Q: What does LDA give for TiNbMo2 [No. 12] (+3% shear deformation between [001] and [010])?
A: The electronic density of states near the Fermi level (within about 0.2 eV) is 1.055 states/eV per atom, the mean carrier speed at the Fermi energy is 4.791 10⁵ m/s, the strain energy is 3.555 meV/atom and the shear component of the stress tensor is 2.440 GPa.

Task: estimate the PBEsol result for OsFeSb3As [Pm].
Answer: mean atomic volume 19 Å3/atom

Q: What does PBEsol give for a two-dimensional structure of Mo2Se2STe (remark: doubtful)?
A: The electron affinity (EA) is 3.6 eV.

Task: estimate the PBEsol result for PbGeSi2O8 [P3m1].
Answer: mean atomic volume 21 Å3/atom